Simulation summary

## bare Mo(110) surface, surface Mo atom (bonded to H and 10 Mo, and to C and Hf of the adsorbate; 0.1 Å above the adsorbate-free surface's top heavy atom; one of 2 alike) beside reacted HfCp2Me2 (split into C11H13Hf (on Mo) and CH3 (on Mo)), areal coverage of 0.89 per square nanometer
PBEsol ΔSCF on r²SCAN+rVV10 geometries results
remark: its lab check passed, but had no case like this; other products may be lower
core-level Mo 3d5/2 binding energy (from the Fermi level, calibrated to one measured line): 227.72 eV
core-level Mo 3d5/2 binding-energy shift (relative to the substrate's own line): -0.18 eV